DFT results

Nb3 S8 W1 [C2/m] was studied in rVV10, where its K0 equals 49 GPa.